1. Ru-for-Se substitution in a freestanding 2H-phase MoSe2 monolayer: rev-vdW-DF2 (remark: such values missed their lab check) (+/0) level relative to the valence band maximum 0.16 eV, (+/0) level's depth below the conduction band minimum 1.33 eV, position of the +1/0 defect transition level relative to E_vac -5.37 eV, (0/−) level relative to the valence band maximum 1.06 eV, (0/−) level's depth below the conduction band minimum 0.43 eV, position of the 0/-1 defect transition level relative to E_vac -4.47 eV
2. HfSiO4 [I41/amd, no. 141], Br diffusing interstitially, path: the lowest for long-range travel along one line, charge +1: r2SCAN (remark: not checked against measurements) Em 0.25 eV
3. BSG (Si30B8O72, B:Si = 4:15), one CO2 molecule, at one cell's bottleneck, in a ring of 9 Si, 1 B and 10 O atoms, centred 1.81 Å from the nearest atom of the undisturbed glass, closest contact C to O 2.49 Å, at the transition state: r2SCAN+rVV10 (remark: the glass is a bond-switching model) QTAIM charge of the molecule -0.03 e, maximum intramolecular bond length d_max 1.168 Å, max. glass-atom displacement 0.76 Å, ΔE_strain of the amorphous host 0.47 eV
4. rutile TiO2 [P42/mnm, no. 136], Rh-on-Ti substitution, charge +2, spin 3/2, about C2 symmetry, nucleus: O with 3 Ti at 1.93 to 1.99 Å, 4.5 Å from the atom with the most spin, mean of 4 alike: HSE06 (remark: the ground state is unsure) ¹⁷O Fermi contact term -0.46 MHz, anisotropic ¹⁷O hyperfine coupling constant b (A∥ = a + 2b) -0.71 MHz, Voronoi atomic spin population ρ 0.010 electrons, p contribution to the site's PAW-sphere spin magnetisation 0.009 electrons